Computed values

Formula & Case & Theory & Remark & Result \\
\hline
amorphous SiO2 with 1.4 free OH per nm² & one impact of a neutral 50 eV Ar atom, incident at 75° from the normal, on a line that passes 1.57 Å from O 0.6 Å below the top and 1.87 Å from O 0.4 Å below the top, slab at 0 K & r2SCAN molecular dynamics & one trajectory, not a mean; a learned potential made the glass & maximum depth d$_{max}$ of Ar below the topmost host atom (negative above it) -0.82 Å; r$_{min}$(projectile–H) over the trajectory 2.84 Å; r$_{min}$(projectile–O) over the trajectory 1.84 Å; r$_{min}$(projectile–Si) over the trajectory 2.06 Å; maximum E$_{recoil}$ over all O atoms of the slab 3.28 eV; maximum E$_{recoil}$ over all Si atoms of the slab 1.35 eV \\
clean monoclinic HfO$_2$($\bar{1}$11) surface & one impact of a neutral 15 eV Ar atom, incident along the normal, aimed at a point 0.1 Å from the highest atom, which is O, on a line that passes 0.10 Å from O at the top and 1.82 Å from Hf 0.9 Å below the top, slab at 0 K & r2SCAN molecular dynamics & one trajectory, not a mean & maximum depth d$_{max}$ of Ar below the topmost host atom (negative above it) -0.97 Å; r$_{min}$(projectile–Hf) over the trajectory 2.73 Å; r$_{min}$(projectile–O) over the trajectory 1.74 Å; maximum E$_{recoil}$ over all O atoms of the slab 3.62 eV; maximum E$_{recoil}$ over all Hf atoms of the slab 3.13 eV \\
C(0001) (graphite) & one impact of a neutral 48 eV Ar atom, incident along the normal, aimed at a point 0.1 Å from the middle of the widest gap between the top atoms, on a line that passes 1.32 Å from C at the top and 1.36 Å from C at the top, slab at 0 K & r2SCAN molecular dynamics & one trajectory, not a mean & maximum depth d$_{max}$ of Ar below the topmost host atom (negative above it) -0.21 Å; r$_{min}$(projectile–C) over the trajectory 1.73 Å; maximum E$_{recoil}$ over all C atoms of the slab 3.67 eV \\
silicon (100) (clean p(2×2) buckled-dimer starting surface, added chlorine coverage 10.2 nm⁻²) & one impact of a neutral 25 eV Ar atom, incident along the normal, aimed at a point 0.1 Å from the middle of the widest gap between the top atoms, on a line that passes 0.29 Å from Cl 1.1 Å below the top and 0.60 Å from Si 3.0 Å below the top, slab at 0 K & r2SCAN molecular dynamics & one trajectory, not a mean & maximum depth d$_{max}$ of Ar below the topmost host atom (negative above it) 0.00 Å; r$_{min}$(projectile–Cl) over the trajectory 1.60 Å; r$_{min}$(projectile–Si) over the trajectory 3.21 Å; maximum E$_{recoil}$ over all Si atoms of the slab 6.60 eV; maximum E$_{recoil}$ over all Cl atoms of the slab 13.88 eV \\
rearranged form of amorphous Si3N4 with NH2 and NH & one impact of a neutral 35 eV Ar atom, incident along the normal, aimed at a point 0.1 Å from the middle of the widest gap between the top atoms, on a line that passes 1.87 Å from H 2.1 Å below the top and 0.54 Å from N 3.1 Å below the top, slab at 0 K & r2SCAN molecular dynamics & the slab is thin for this impact; one trajectory, not a mean; a learned potential made the glass & maximum depth d$_{max}$ of Ar below the topmost host atom (negative above it) 4.20 Å \\
p(2×2) buckled-dimer model of the bare Si$_{0.5}$Ge$_{0.5}$(100) surface & one impact of a neutral 25 eV Ar atom, incident along the normal, aimed at a point 0.1 Å from the highest Si atom, on a line that passes 0.10 Å from Si 0.9 Å below the top and 1.97 Å from Ge 3.1 Å below the top, slab at 0 K & r2SCAN molecular dynamics & one trajectory, not a mean & maximum depth d$_{max}$ of Ar below the topmost host atom (negative above it) -0.08 Å; r$_{min}$(projectile–Ge) over the trajectory 2.48 Å; r$_{min}$(projectile–Si) over the trajectory 1.51 Å; maximum E$_{recoil}$ over all Si atoms of the slab 17.65 eV; maximum E$_{recoil}$ over all Ge atoms of the slab 9.06 eV \\
bare Cu(111) & one impact of a neutral 15 eV Ar atom, incident along the normal, on a line that passes 0.71 Å from Cu at the top and 1.90 Å from Cu at the top, slab at 0 K & r2SCAN molecular dynamics & one trajectory, not a mean & maximum depth d$_{max}$ of Ar below the topmost host atom (negative above it) -1.10 Å; r$_{min}$(projectile–Cu) over the trajectory 1.56 Å; maximum E$_{recoil}$ over all Cu atoms of the slab 7.24 eV \\